Calculated properties

Task: estimate the PBEsol result for Zn5Be4Fe3Si6O24 [P1].
Answer: direction-averaged CLTE (PBEsol, full QHA, T = 300 K) 1.7 ×10⁻⁶ K⁻¹ and PBEsol share of the thermal expansion from γ > 0 modes offset by γ < 0 modes at 300 K 48 %